Computed values

compound  case  method  remark  homogeneous-switching coercive field from the path's steepest slope, forward [MV/cm]  homogeneous-switching coercive field from the path's steepest slope, backward [MV/cm]
ZrO$_{2}$:(Gd,Nb) in the polar Pca2₁ phase, on 6.25% and 6.25% of cation sites respectively  no applied stress, one quasirandom Zr$_{28}$Gd$_{2}$Nb$_{2}$O$_{64}$ supercell, single-domain homogeneous reversal by way of the T phase (P4_2/nmc)  LDA  the same calculation in r2SCAN+rVV10 missed its lab check; real films switch at far lower fields  8.6  9.3
polar orthorhombic (Pca21) ZrO2 with Ce on 6.25% of the cation sites  (111) film at +2% biaxial strain, one quasi-random Zr30Ce2O64 cell, uniform polarization reversal with the polar and spacer layers swapping roles  r2SCAN  the same calculation in r2SCAN+rVV10 missed its lab check; real films switch at far lower fields  5.6  5.6
polar orthorhombic (Pca21) HfO2 with Yb on 12.5% of the cation sites and compensating vacancies on 3.12% of the O sites  stress-free, one quasi-random Hf28Yb4O62 cell, uniform polarization reversal through the tetragonal structure  PBEsol  the same calculation in r2SCAN+rVV10 missed its lab check; real films switch at far lower fields  9.1  3.5
HfO$_{2}$:(In,Ta) in the polar Pca2₁ phase, on 12.5% and 12.5% of cation sites respectively  mechanically free, single SQS configuration Hf$_{24}$In$_{4}$Ta$_{4}$O$_{64}$, uniform polarization flip, spacer layers turn polar and polar layers turn into spacers  PBEsol  the same calculation in r2SCAN+rVV10 missed its lab check; real films switch at far lower fields  14.9  14.0
polar orthorhombic (Pca2_1) HfO$_{2}$, Al on 6.25% of cation sites, Y on 6.25% of cation sites, compensating O vacancies on 3.12% of O sites  mechanically free, single SQS configuration Hf$_{28}$Al$_{2}$Y$_{2}$O$_{62}$, uniform polarization flip, spacer layers turn polar and polar layers turn into spacers  PBEsol  the same calculation in r2SCAN+rVV10 missed its lab check; the polar phase is strongly distorted; real films switch at far lower fields  6.7  4.1
wurtzite GaN with 8.33% B on the cation sublattice  (0001) epitaxial film, biaxial strain of -2%, alloy modelled by one Ga$_{44}$B$_{4}$N$_{48}$ SQS, spatially uniform P reversal passing through hexagonal BN-like layers  r2SCAN  the same calculation in r2SCAN+rVV10 missed its lab check; real films switch at far lower fields  47.7  48.3
Y-doped ferroelectric ZrO$_{2}$ (Pca21, 6.25% cation substitution, 1.56% of O sites vacant for charge compensation) with dopants filling adjacent (001) cation planes one after another  homogeneous switching, Pca2_1 → Pbcm → Pca2_1 with O crossing the cation planes, stress-free Zr$_{30}$Y$_{2}$O$_{63}$ cell  PBEsol  the same calculation in r2SCAN+rVV10 missed its lab check; real films switch at far lower fields  15.1  15.2
wurtzite GaN with 50% Lu on the cation sublattice  zero stress, one Ga$_{24}$Lu$_{24}$N$_{48}$ SQS supercell, coherent switching path through the planar layered-hexagonal structure  r2SCAN  the same calculation in r2SCAN+rVV10 missed its lab check; real films switch at far lower fields  12.5  12.5